First-principles data

Formula; Space group; Case; Theory; Result
Tl2AgICl2; Cmmm; -; r²SCAN; "crystal density 6.54 g/cm³; formation energy ΔEcp relative to the most competing phases 34 meV atom⁻¹"
orthorhombic scandium aluminate (ScAlO3); Pbca, #61; -; r²SCAN; magnetic moment 0.0 μB per atom
rhombohedral ZnAs2Cl2; R-3m, #166; -; r2SCAN+D4; "crystal density 4.00 g/cm³; formation energy ΔEcp relative to the most competing phases 24 meV atom⁻¹"
monoclinic AcVO4; P21/c, #14; temperature: 600; r2SCAN+U; κL along c at 600 K (r2SCAN+U, phonon BTE) 1.66 W/m-K
trigonal silicon telluride (Si2Te3); P-31m, #162; -; r2SCAN+D4; magnetic moment 0.0 μB per atom
orthorhombic CdSc2O4; Pnma, #62; -; TASK; calculated offset of the lowest direct gap above the band gap from the TASK meta-GGA 0.03 eV
rhombohedral Nb3Mo4; R-3m, #166; (11-20)-oriented surface; r²SCAN; E_surf 2.8 J m⁻²
KNb3O8; Cmcm; -; r2SCAN+rVV10; B0 73 GPa